Compound & Symmetry & Case & Functional & Result \\
\hline
BeCu₂GeSe₄ & I4̄ & bands: hse06, direction: fastest, kelvin: 300, field: 100, length: 50 & ensemble Monte Carlo (on r2SCAN's valleys corrected by HSE06) & electron peak velocity v_peak 0.80 10⁷ cm/s; electric field to reach 90% of the maximum electron drift velocity 31 kV/cm; (v_peak − vd(2E_peak))/v_peak for electrons 10 %; v_drift (electrons, F = 100 kV/cm) 0.75 10⁷ cm/s; average electron energy at 100 kV/cm 0.200 eV; transient electron drift velocity averaged over the initial 50 nm at 100 kV/cm 0.951 10⁷ cm/s \\
Al₂Au₂Ce & P4/nmm & - & r2SCAN & formation energy -0.79 eV per atom \\
HgCd2S3 & Cmc21 & temperature: 300 & r2SCAN & phonon thermal conductivity along the c axis at 300 K from r2SCAN Boltzmann transport calculations 1.77 W/m-K \\
ZnSe2 & P-421m & - & DD-r2SCANH with spin-orbit coupling & bandgap difference (lowest direct − fundamental, DD-r2SCANH) 0.44 eV \\
Au₅Mn (121) surface & Pmmn & - & r2SCAN & vacuum work function 4.70 eV \\
AsNbO₅ & P4/n & - & r2SCAN & net magnetic moment μ 0.00 Bohr magnetons per atom \\
ordered In₁.₅Al₀.₅Cl₃ (131) surface & Cmc2₁ & - & r2SCAN+rVV10 & γ_surf 0.15 J m-2 \\
Ruddlesden–Popper Gd₂Na₂O₁₀Ti₃ & - & - & r2SCAN+U & formation energy -3.22 eV per atom \\